Simulation summary

## RhCo in P-6m2, #187, (11-20) surface plane, 5.3 Å thick film
DFT-PBE results
work function: 4.53 eV

## La4CuNiO8 in Cmmm
PBE+U results
computed band gap: 0.00 eV